Computed values

HSE06+D3 gives rhombohedral Se (R-3) (at 4.5 GPa) (remark: doubtful: two programs disagree under rev-vdW-DF2) a lattice parameter a of 10.84 Å, a mean NN distance of 2.349 Å, a shortest bond length from Se to its first coordination sphere of 2.349 Å and a maximum first-shell bond length around selenium of 2.349 Å. Experimentally, Se (rhombohedral, R-3) at ambient pressure has a = 11.4 Å (X-ray diffraction).
HSE06 hybrid DFT gives Li4SnSiS6 (P1) (+1.5% uniaxial strain along [100]) a lattice parameter a of 6.584 Å, a lattice parameter b of 6.694 Å, a c-axis lattice parameter of 6.807 Å, a theoretical density of 2.429 g cm⁻³, a mean NN distance of 2.262 Å and a shortest bond length from S to its first coordination sphere of 2.076 Å.
DFT (PBEsol) predicts that Co$_{5}$Al (Amm2, orthorhombic) (NSP calculation) has a lattice parameter a of 3.944 Å, a lattice parameter b of 2.493 Å, a theoretical density of 8.565 g cm⁻³ and a mean NN distance of 2.410 Å.
HSE06+D3 gives HfZrPdS6 (P1) a lattice parameter a of 3.425 Å, a lattice parameter b of 6.013 Å, a c-axis lattice parameter of 9.887 Å, a theoretical density of 4.988 g cm⁻³, a mean NN distance of 2.317 Å and a shortest bond length from Pd to its first coordination sphere of 2.323 Å.
r2SCAN meta-GGA predicts that Mn$_{2}$IrO$_{4}$ (P2/m, monoclinic) has a lattice parameter a of 5.071 Å, a lattice parameter b of 3.038 Å, a c-axis lattice parameter of 5.367 Å, a theoretical density of 7.800 g cm⁻³, a mean NN distance of 2.055 Å and a conventional-cell β of 109.5 °.
DFT (PBEsol) gives La3CeCu2O8 (No. 38) (at 4 GPa) a lattice parameter a of 5.568 Å, a lattice parameter b of 5.572 Å, a c-axis lattice parameter of 11.97 Å, a theoretical density of 7.262 g cm⁻³, a mean NN distance of 2.154 Å and a shortest bond length from Ce to its first coordination sphere of 2.246 Å.
r2SCAN meta-GGA gives NbO$_{2}$ (I4$_{1}$/amd, tetragonal) (biaxially strained by -3% in the (001) plane) a lattice parameter a of 3.892 Å, a c-axis lattice parameter of 8.895 Å, a theoretical density of 6.156 g cm⁻³, a mean NN distance of 1.947 Å, a shortest bond length from Nb to its first coordination sphere of 1.947 Å and a maximum first-shell bond length around niobium of 2.178 Å. Experiment gives unstrained NbO2 (I41/a) a density of 5.9 g/cm³ (X-ray).
r2SCAN meta-GGA predicts that Fe3Ni7 (C2/m) has a lattice parameter a of 12.76 Å, a lattice parameter b of 3.533 Å, a c-axis lattice parameter of 4.964 Å, a theoretical density of 8.781 g cm⁻³, a mean NN distance of 2.463 Å and a conventional-cell β of 102.1 °.
r2SCAN meta-GGA predicts that Ta$_{11}$Cr (Cmmm, orthorhombic) (at p = 8 GPa) has a lattice parameter a of 4.573 Å, a lattice parameter b of 13.70 Å, a c-axis lattice parameter of 6.489 Å, a theoretical density of 16.68 g cm⁻³, a mean NN distance of 2.756 Å and a shortest bond length from Cr to its first coordination sphere of 2.714 Å.
HSE06 hybrid DFT gives GaSe$_{2}$ (P1, triclinic) a lattice parameter a of 3.890 Å, a lattice parameter b of 6.352 Å, a c-axis lattice parameter of 7.241 Å, a theoretical density of 4.702 g cm⁻³ and a mean NN distance of 2.368 Å.
r2SCAN meta-GGA gives Pb$_{2}$TiBiSe$_{6}$ (R$\bar{3}$, rhombohedral) a lattice parameter a of 7.324 Å, a c-axis lattice parameter of 18.45 Å, a theoretical density of 6.654 g cm⁻³, a mean NN distance of 2.690 Å, a shortest bond length from Ti to its first coordination sphere of 2.563 Å and a maximum first-shell bond length around titanium of 2.563 Å.
r2SCAN meta-GGA predicts that Ti6W5Al (Immm) (-3% uniaxial strain along [100]) has a lattice parameter a of 4.411 Å, a lattice parameter b of 6.413 Å, a c-axis lattice parameter of 13.48 Å, a theoretical density of 10.74 g cm⁻³, a mean NN distance of 2.703 Å and a shortest bond length from Al to its first coordination sphere of 2.771 Å.